With optPBE-vdW, we obtain for tetragonal MgCoGe in P4/nmm (biaxial ε∥ = +0.75%, (001) plane) (remark: without LO-TO splitting) a highest optical phonon frequency at Γ of 276 cm^-1.

Calculations on hexagonal La2O3 in P-3m1 (-1.5% uniaxial strain along [11-20]) with r2SCAN yield a mean transverse normal strain of 0.681 %.